CCH2CHC* → CCHCHC* + H* on Rh(211) was studied in rev-vdW-DF2, where its C-H distance in the transition state (breaking bond) equals 1.41 Å, its magnitude of the transition state's imaginary frequency (rigid slab) equals 700 cm-1, its net Bader charge on the adsorbate in the transition state equals -0.67 e and its zero-point correction to the forward barrier equals -0.18 eV.
Within rev-vdW-DF2, the conversion of adsorbed CCHCH2CC and adsorbed oxygen into adsorbed CCHCHCC and adsorbed OH on Ru(0001) is found to have a C-H distance in the transition state (breaking bond) of 1.40 Å, a H-O distance in the transition state (forming bond) of 1.28 Å, a magnitude of the transition state's imaginary frequency (rigid slab) of 1443 cm-1, a net Bader charge on the adsorbate in the transition state of -1.69 e and a zero-point correction to the forward barrier of -0.16 eV.
Within rev-vdW-DF2, the reaction chd* → cyclo[CH2CHCHCHCHCH]* + H* on Mo(110) precovered with 10.7 H per nm² (1.12 nm² cell, chd: 1,3-cyclohexadiene) is found to have a C-H distance in the transition state (breaking bond) of 1.49 Å, a magnitude of the transition state's imaginary frequency (rigid slab) of 839 cm-1, a net Bader charge on the adsorbate in the transition state of -1.02 e and a zero-point correction to the forward barrier of -0.13 eV.
Within rev-vdW-DF2, HCO* → CO* + H* on Ir(211) (remark: the saddle is mainly another motion than the bond's breaking) is found to have a C-H distance in the transition state (breaking bond) of 1.15 Å, a magnitude of the transition state's imaginary frequency (rigid slab) of 172 cm-1, a net Bader charge on the adsorbate in the transition state of -0.12 e and a zero-point correction to the forward barrier of -0.07 eV.